formula; functional; remark; exchange rate per path for step descent at 25 °C [s⁻¹]; exchange rate per path for step descent at 100 °C [s⁻¹]; exchange rate per path for step descent at 250 °C [s⁻¹]; exchange rate per path for step descent at 400 °C [s⁻¹]
single Rh adatom at an A-type step on Rh(111) with Sn in every other edge site; transition-state theory on RPBE with PBEsol's prefactor; "the same calculation in r2SCAN+rVV10 missed its lab check on barriers; the added element's arrangement is assumed; the prefactor is assumed, and may be tenfold off"; 1.7e+09; 7e+09; 3.4e+10; 8.3e+10
Rh/Cu(111) (single adatom, B step, triangular microfacet); transition-state theory on r²SCAN+rVV10; "this method missed its lab check on barriers; the adatom is metastable, as it's lower once it enters or rearranges the surface; the prefactor is assumed, and may be tenfold off; only a scale, as the barrier is under 3 kT"; 1.4e+12; 1.5e+12; 1.7e+12; 1.8e+12